Formula, System, Method, Remark, Log10 of the reverse rate constant in s⁻¹ (250 °C), Log10 of the reaction probability per collision (250 °C)
bare Cu(111), "reaction C4H11O3Si* + H2O → Si(nBu)(OH)3 + OH* at a full inhibitor layer of butyltrihydroxysilane (bound by Si(nBu)(OH)3 → SiC4H11O3* + ½ H2; 5.4 per nm²), 1.48 nm² cell, gas at 10 Pa", transition-state theory on rev-vdW-DF2//r2SCAN+rVV10, r2SCAN+rVV10 missed its lab check on layers' densities and losses; a higher saddle may lie on the way; a lower path may exist, 12.9, -8.2